DFT results

tetragonal TaNb$_4$Ga$_3$(101) surface (I4/mcm, tetragonal) (6.8 Å thick film) was studied in PET-OMAD-S (machine-learned potential), where its specific surface energy equals 2.2 J/m^2. Neutral Y on the Al site (Y$_{\mathrm{Al}}$) (11-fold site) in tetragonal YRhAl$_5$ (P4/mmm, tetragonal) (periodic cell with 56 atoms) was studied in r²SCAN+rVV10 (remark: doubtful), where its average DOS within approximately ±0.4 eV of the Fermi level equals 0.255 states/eV per atom. Within vdW-DF, the (100) surface of Ge4Si (C2/m) (5.7 Å film, hydrogen-capped) is found to have an electron affinity (EA) of 3.2 eV. Within r²SCAN+SOC, a Mo-on-W substitution (Mo$_{\mathrm{W}}$) in cubic TiTa$_6$W (Pm-3, cubic) (1 out of 4) is found to have a substitution energy of 0.0 eV. A Si-on-Ga substitution (Si$_{\mathrm{Ga}}$) (site 2 of 2) in monoclinic CdGa$_4$O$_7$ (C2/c, monoclinic) (1 out of 8) was studied in HSE06 hybrid DFT (remark: doubtful: it includes the strain energy of another functional's geometry), where its substitution energy equals -1.1 eV. Within SOGGA, a neutral Ge vacancy (V$_{\mathrm{Ge}}$) (site 2 of 5) in triclinic ordered Ge$_{2.5}$Si$_{2.5}$C (P1, triclinic) (vs. pure elements, 48 atoms/cell) (remark: doubtful: it includes the strain energy of another functional's geometry) is found to have a formation energy of 0.9 eV. tetragonal La$_4$AsTe$_3$ (I4/mmm, tetragonal) was studied in PET-MAD-S 1.6 (machine-learned potential), where its B$_0$ equals 59 GPa. Within BLYP, Sc substituting for Hf (13-fold site) in Hf6RhSn2 (P-62m) (1 in 18) is found to have an average DOS within approximately ±0.4 eV of the Fermi level of 0.900 states/eV per atom.